Q: What does PET-MAD-S 1.6 (machine-learned potential) give for Nb4PbC2 (R-3m, No. 166)?
A: The volume per atom is 15.5 A^3/atom.

Task: estimate the r2SCAN meta-GGA result for Sr3Rh7Cu2 (R-3m, No. 166) (pressurized to 10 GPa).
Answer: volume per atom 16.6 A^3/atom

Task: estimate the r2SCAN meta-GGA result for Ta2AsP (Imm2, No. 44) (ordered, space group Imm2, 50% unlike pairs).
Answer: volume per atom 16.6 A^3/atom

Q: What does HSE06 hybrid DFT give for BaScAuTe3 (Cmcm, No. 63) (-0.8% (001) biaxial strain)?
A: The volume per atom is 30.1 A^3/atom.

Q: What does PET-OMat-S (machine-learned potential) give for Ag2Li2TiS4 (I-42m)?
A: The volume per atom is 21.4 A^3/atom.

Task: estimate the vdW-DF-C09 result for RbNbCl6 (C2/m, No. 12).
Answer: volume per atom 27.3 A^3/atom

Task: estimate the MACE-MPA-0 (machine-learned potential) result for TiMo3 (Fm-3m, No. 225) (+3% (111) biaxial strain).
Answer: volume per atom 16.3 A^3/atom

Task: estimate the PET-OMat-S (machine-learned potential) result for Fe4Ga3Ge (P4/mmm, No. 123).
Answer: volume per atom 12.1 A^3/atom

Q: What does SevenNet-l3i5 (machine-learned potential) give for MgV2O5 (Cmcm, No. 63)?
A: The volume per atom is 13.3 A^3/atom.

Task: estimate the PET-OMat-S (machine-learned potential) result for Hf2GaN (R-3m, No. 166).
Answer: volume per atom 15.6 A^3/atom

Task: estimate the DFT (PBEsol) result for UCu2Ge2 (P4/nmm, No. 129).
Answer: volume per atom 16.3 A^3/atom

Task: estimate the r2SCAN meta-GGA result for HfZrTi2Pd2 (I4/mmm, No. 139) (ordered, space group I4/mmm, 100% unlike pairs).
Answer: volume per atom 17.8 A^3/atom